DFT-PBEsol predicts that interstitial Ni in α-Ga2O3 [R-3c] (charge +2, 2 unpaired electrons) has a distance from Ni to O (the 6 nearest O) of 2.02 Å, a stretching force constant between Ni and O (the 6 nearest O) of 5.1 eV/Å², a distance from Ni to Ga (the 2 nearest Ga) of 2.31 Å and a stretching force constant between Ni and Ga (the 2 nearest Ga) of 8.0 eV/Å².